Calculated properties

A defect pair of a N dopant on an O site and a Si dopant on a La site in hexagonal lanthanum oxide (charge +3, spin 1/2, on the O site with 4 La at a mean 2.39 Å, about C1 symmetry, nucleus: La with 7 O at 2.33 to 2.80 Å and 1 N at 3.01 Å, 3.01 Å from the atom with the most spin) was studied in r2SCAN on HSE06 geometries (remark: the isotropic part lacks core polarization), where its ¹³⁹La isotropic hyperfine coupling constant equals -15.4 MHz and its anisotropic HF constant b of ¹³⁹La (defined by A∥ = a + 2b) equals -2.41 MHz.